CuTe2 in Pa-3
functional: r²SCAN
superconducting gap Δ: 0.25 meV
spread in the pairing gap Δ: 46 %
London penetration depth λL: 76 nm
coherence length: 220 nm
Sommerfeld constant γ including the electron-phonon factor (1 + λ): 6.6 mJ/(K² mol of formula units)
DOS at EF summed over both spin channels: 0.57 per eV per atom

Li₂AgIn in F4̄3m
functional: r²SCAN
superconducting gap Δ: 0.034 meV
London penetration depth λL: 31 nm
coherence length: 4800 nm
Sommerfeld constant γ including the electron-phonon factor (1 + λ): 4.1 mJ/(K² mol of formula units)
DOS at EF summed over both spin channels: 0.31 per eV per atom
plasma frequency ωp: 7.5 eV

LaAuSb2 in P4/nmm
functional: r²SCAN
superconducting gap Δ: 0.032 meV
spread in the pairing gap Δ: 200 %
London penetration depth λL: 52 nm
coherence length: 4500 nm
Sommerfeld constant γ including the electron-phonon factor (1 + λ): 2.9 mJ/(K² mol of formula units)
DOS at EF summed over both spin channels: 0.22 per eV per atom

BaZn₂ in C2/c
functional: r²SCAN
superconducting gap Δ: 0.31 meV
spread in the pairing gap Δ: 42 %
London penetration depth λL: 73 nm
coherence length: 190 nm
Sommerfeld constant γ including the electron-phonon factor (1 + λ): 6.2 mJ/(K² mol of formula units)
DOS at EF summed over both spin channels: 0.50 per eV per atom

Pd₇P₃ in R3̄
functional: GGA-PBEsol
superconducting gap Δ: 0.11 meV
London penetration depth λL: 82 nm
coherence length: 450 nm
Sommerfeld constant γ including the electron-phonon factor (1 + λ): 12 mJ/(K² mol of formula units)
DOS at EF summed over both spin channels: 0.34 per eV per atom
plasma frequency ωp: 3.0 eV

La₂IrAu₃Ge₄ in P4mm
functional: r²SCAN
superconducting gap Δ: 0.078 meV
London penetration depth λL: 55 nm
coherence length: 1300 nm
Sommerfeld constant γ including the electron-phonon factor (1 + λ): 11 mJ/(K² mol of formula units)
DOS at EF summed over both spin channels: 0.32 per eV per atom
plasma frequency ωp: 4.4 eV

WMo3 in R-3m
functional: r²SCAN
superconducting gap Δ: 0.036 meV
London penetration depth λL: 28 nm
coherence length: 3800 nm
Sommerfeld constant γ including the electron-phonon factor (1 + λ): 6.5 mJ/(K² mol of formula units)
DOS at EF summed over both spin channels: 0.50 per eV per atom
plasma frequency ωp: 8.2 eV

anti-Th3P4-type La₄Sb₃
functional: r²SCAN
superconducting gap Δ: 0.41 meV
spread in the pairing gap Δ: 20 %
London penetration depth λL: 120 nm
coherence length: 64 nm
Sommerfeld constant γ including the electron-phonon factor (1 + λ): 33 mJ/(K² mol of formula units)
DOS at EF summed over both spin channels: 1.20 per eV per atom

Ti₆O in P3̄1m
functional: r²SCAN
superconducting gap Δ: 0.067 meV
London penetration depth λL: 89 nm
coherence length: 570 nm
Sommerfeld constant γ including the electron-phonon factor (1 + λ): 14 mJ/(K² mol of formula units)
DOS at EF summed over both spin channels: 0.61 per eV per atom
plasma frequency ωp: 2.6 eV

Sc₂NiAg in P4/mmm
functional: r²SCAN
superconducting gap Δ: 0.12 meV
London penetration depth λL: 43 nm
coherence length: 630 nm
Sommerfeld constant γ including the electron-phonon factor (1 + λ): 10 mJ/(K² mol of formula units)
DOS at EF summed over both spin channels: 0.71 per eV per atom
plasma frequency ωp: 5.6 eV

Nb₅N₆ in P6₃/mcm
functional: r²SCAN
superconducting gap Δ: 3.9 meV
spread in the pairing gap Δ: 15 %
London penetration depth λL: 100 nm
coherence length: 6.9 nm
Sommerfeld constant γ including the electron-phonon factor (1 + λ): 24 mJ/(K² mol of formula units)
DOS at EF summed over both spin channels: 0.43 per eV per atom

Zr₃CN₂ in P3̄m1
functional: r²SCAN
superconducting gap Δ: 1.2 meV
spread in the pairing gap Δ: 45 %
London penetration depth λL: 36 nm
coherence length: 94 nm
Sommerfeld constant γ including the electron-phonon factor (1 + λ): 7.0 mJ/(K² mol of formula units)
DOS at EF summed over both spin channels: 0.30 per eV per atom